Compound & Case & Theory & Remark & Log10 of the equilibrium fractional coverage by the intact molecule, ignoring reactions (400 °C) \\
\hline
SiOCH model surface of methylated a-SiO2 (2.8 Si-CH3/nm², 1.4 OH/nm²) & MoO2Cl2 adsorbed on a full inhibitor layer of (dimethylamino)trimethylsilane (bound by SiMe3(NMe2) + H* → SiC3H9* + C2H7N; 0.7 per nm²), 1.45 nm² cell, gas at 10 Pa & transition-state theory on optB88-vdW//r²SCAN+rVV10 & not checked against measurements; one patch of a glass that a learned potential made; the slab may have a lower form; with estimated vibrations & -8.7 \\